Compound  Symmetry  System  Theory  Remark  Result
Si4C3Ge  P-43m  under biaxial strain of +3% in the (001) plane, other dimensions fixed  MS-PBEl  doubtful: the k-mesh, or the interpolation on it, may be too coarse  density of states within about 0.2 eV of the Fermi energy 0.115 states/eV per atom
Al3RhIrMo3  P3m1  -  sX-LDA  doubtful: the average over energy may be far from the value at the Fermi level itself, and can even change the other way  density of states within about 0.2 eV of the Fermi energy 0.459 states/eV per atom
PdTi2N  P6_3/mmc  -  HISS  -  density of states within about 0.2 eV of the Fermi energy 0.527 states/eV per atom
D022 Pd3V  -  under biaxial strain of +2% in the (001) plane  optB88-vdW  -  density of states within about 0.2 eV of the Fermi energy 0.886 states/eV per atom; average band velocity magnitude at EF 2.784 10⁵ m/s; degree of spin polarisation around EF 39.99 %; maximum local spin moment 0.688 μB